DFT results

[r²SCAN+rVV10] fcc Ag(110) grown on rhombohedral InBO3(10-11): minimum distance across the interface d_min = 2.19 Å, dipole potential step across the interface = -0.374 eV
[r²SCAN+rVV10] cubic SrMg(110) grown on cubic La2Hf2O7(110): minimum distance across the interface d_min = 1.99 Å, dipole potential step across the interface = 0.804 eV
[r²SCAN+rVV10] I4/mcm Mo5Si3(110) on P3221 SiO2(01-11): minimum distance across the interface d_min = 1.67 Å
[r²SCAN+rVV10] AuCu3-type TmIn3(111) grown on tetragonal SrCu2O2(100): minimum distance across the interface d_min = 2.09 Å, dipole potential step across the interface = 1.45 eV
[r²SCAN+rVV10] trigonal SrGeTeO6(0001) grown on cubic Si(111): minimum distance across the interface d_min = 3.19 Å
[r²SCAN+rVV10] fcc Ag(110) grown on hexagonal SrP(10-10): minimum distance across the interface d_min = 2.48 Å, dipole potential step across the interface = 1.38 eV
[r²SCAN+rVV10] Fm-3m Ag(110) on Pna21 MgSiN2(010): minimum distance across the interface d_min = 2.18 Å, dipole potential step across the interface = 0.454 eV
[r²SCAN+rVV10] cubic Ca(100) grown on TiSi2(010) (Cmcm): minimum distance across the interface d_min = 2.89 Å, Φ(film) − Φ(substrate) = -2.46 eV
[r²SCAN+rVV10] orthorhombic Cu3Sn(100) grown on hexagonal WSe2(0001): minimum distance across the interface d_min = 2.72 Å, dipole potential step across the interface = 0.491 eV
[r²SCAN+rVV10] P63/mmc Ti(10-10) on P63mc BeO(11-20): minimum distance across the interface d_min = 2.06 Å, dipole potential step across the interface = 0.663 eV
[r²SCAN+rVV10] Fm-3m Al(111) on R-3m LaCuO2(11-20), fit 4: minimum distance across the interface d_min = 1.76 Å, dipole potential step across the interface = 1.98 eV
[r²SCAN+rVV10] fcc Cu(100) grown on orthorhombic Si2N2O(110): minimum distance across the interface d_min = 2.02 Å, dipole potential step across the interface = -0.563 eV
[r²SCAN+rVV10] Fm-3m Cu(110) on C2/c YNbO4(010): minimum distance across the interface d_min = 1.96 Å, dipole potential step across the interface = 0.824 eV
[r²SCAN+rVV10] WC-type ZrTe(11-20) grown on monoclinic ZnSiO3(110), lattice match 2: minimum distance across the interface d_min = 2.19 Å, dipole potential step across the interface = -0.504 eV
[r²SCAN+rVV10] tetragonal Ta2Ni(110) grown on rhombohedral GeTe(11-20): minimum distance across the interface d_min = 2.61 Å, dipole potential step across the interface = -0.897 eV
[r²SCAN+rVV10] hexagonal Be(0001) grown on corundum-type Mg4Nb2O9(0001): minimum distance across the interface d_min = 2.70 Å, dipole potential step across the interface = 0.271 eV
[r²SCAN+rVV10] δ-NbN(100) grown on c-BN(100): minimum distance across the interface d_min = 1.48 Å, dipole potential step across the interface = -1.74 eV
[r²SCAN+rVV10] tetragonal TiAl(001) grown on orthorhombic GeS(100): minimum distance across the interface d_min = 2.32 Å, dipole potential step across the interface = 0.196 eV
[r²SCAN+rVV10] pyrochlore Bi2Ir2O7(111) grown on trigonal HfS2(0001): minimum distance across the interface d_min = 2.45 Å, dipole potential step across the interface = -1.31 eV
[r²SCAN+rVV10] bcc Nb(100) grown on rhombohedral CdCl2(0001), lattice match 2: minimum distance across the interface d_min = 2.53 Å, dipole potential step across the interface = -0.963 eV
[r²SCAN+rVV10] bcc V(100) grown on orthorhombic SrZrO3(010): minimum distance across the interface d_min = 1.95 Å, dipole potential step across the interface = 1.20 eV
[r²SCAN+rVV10] bcc Nb(110) grown on scheelite-type SrZnF4(101): minimum distance across the interface d_min = 2.23 Å, dipole potential step across the interface = 1.15 eV
[r²SCAN+rVV10] fcc Ag(111) grown on foordite SnNb2O6(100): minimum distance across the interface d_min = 2.76 Å, dipole potential step across the interface = 0.941 eV
[r²SCAN+rVV10] fcc Cu(110) grown on cubic ZnSe2(110): minimum distance across the interface d_min = 2.32 Å, dipole potential step across the interface = -0.301 eV